DFT results

We ran r²SCAN+rVV10//rev-vdW-DF2 on c-[C(CHC)CHCHCHCHCH]* + O* → c-[C(CHC)CHCCHCHCH]* + OH* on Ru(0001) (remark: not checked against measurements) and found that its reaction energy E_rxn, non-interacting separate adsorbates is 1.09 eV. When O⁻ formation from gas-phase HfO by electron attachment with loss of atomic Hf is calculated with CCSD(T)//ωB97X-D3(BJ) (remark: not checked against measurements; includes a large, rough spin-orbit shift; an atom's spin-orbit lowering may be too small), the 0 K thermochemical limit for the reaction is 7.05 eV. When a Ga atom (with a share of the trapped electrons; neighbours O at 1.88, 1.89 and 1.90 Å; nearest metal Ga at 2.57 Å; 1.6 Å from the defect) at an O vacancy (charge 0; the missing O was bonded to 2 Ga and 2 Zn; nearest metals Ga at 1.5 Å, Ga at 1.6 Å, Zn at 2.5 Å, Zn at 3.3 Å and Zn at 3.6 Å) in amorphous InGaZnO4 of low density (5.24 g/cm³) is calculated with r²SCAN ΔSCF (remark: not checked against measurements; a learned potential made the glass), the EB(Ga 2p) − ⟨EB(Ga 2p, defect-free film)⟩ is -0.34 eV. We ran B2GP-PLYP-D3(BJ)//ωB97X-D3(BJ) on the gas-phase dissociative electron attachment e⁻ + MgEtCl → MgEt⁻ + Cl (remark: not checked against measurements) and found that its 0 K thermochemical limit for the reaction is 4.03 eV. We ran transition-state theory on r²SCAN+rVV10 on one NH3 molecule in a-SiO2 after densification (at one cell's bottleneck, in a ring of 10 Si and 10 O atoms, centred 1.52 Å from the nearest atom of the undisturbed glass, closest contact H to O 1.79 Å) (remark: not checked against measurements; the glass is a bond-switching model; may hold only below about 10^5 Pa; one of the path's saddles is unconfirmed, so the barrier may be too low; a lower path may be missing; uncertain by an order of magnitude or more; a real film may be far more permeable) and found that its base-10 logarithm of the gas permeability of that cell in mol/(m·s·Pa) at 25 °C in the dilute limit is -34.4. We ran r²SCAN+rVV10 on the reaction SiMe3(NMe2) → SiMe3* + NMe2* (SiMe3(NMe2) = (dimethylamino)trimethylsilane) on F-terminated amorphous HfO2 (6.7 F nm⁻²) (1.19 nm² cell) (remark: this method missed its lab check on barriers; a lower path may exist; one patch of a glass that a learned potential made; the slab has a lower form) and found that its activation barrier relative to the adsorbed state is 1.46 eV and its TS energy relative to separated reactants is -0.10 eV. We ran HSE06 on r²SCAN geometries on the (111) coherent twin boundary in BP (F-43m, #216) (a rotation twin, repeated every 34 Å) (remark: not checked against measurements) and found that its theoretical band gap of the perfect crystal is 1.959 eV. When Si migration by the vacancy mechanism in TiC (Fm-3m) (on C's site, paired with a vacancy of C) is calculated with RPBE on r²SCAN geometries (remark: the same calculation in r2SCAN missed its lab check), the Q at fixed vacancy concentration is 1.83 eV.